| crystal | symmetry | case | functional | remark | result |
|---|---|---|---|---|---|
| Ru3RhCo2Al6 intermetallic | P2/m | - | MACE-MPA-0 (machine-learned potential) | - | formation enthalpy -0.7 eV/atom |
| InGa2B2P5 | I-4m2 | - | PBEsol | without LO-TO splitting | maximum zone-center phonon frequency (no LO-TO splitting) 645 cm-1 |
| In2Ga4P3As3 | P1 | - | PBEsol | - | hole effective mass (harmonic mean over directions) 0.103 m₀; polycrystalline shear modulus in the Voigt-Reuss-Hill approximation 40.28 GPa; VRH Young's modulus 101.6 GPa; Voigt-Reuss-Hill Poisson ratio ν_VRH 0.261; theoretical Vickers hardness (Hv, empirical model) 6.082 GPa; polycrystalline longitudinal elastic wave velocity vl 5.004 km s⁻¹ |
| Ca2Cu | Pnma | (010) surface, 4.1 Å film | PBEsol | - | mean nearest-neighbor separation 2.672 angstrom; geometric slab thickness excluding atomic radii 2.834 angstrom; minimum nearest-neighbour distance 2.349 angstrom |